{"compound": "TiMnRu2", "space_group": "P4/mmm, no. 123", "method": "r2SCAN", "nearest neighbours (Ti–Ru) [Å]": 2.62, "nearest neighbours (Mn–Ru) [Å]": 2.64}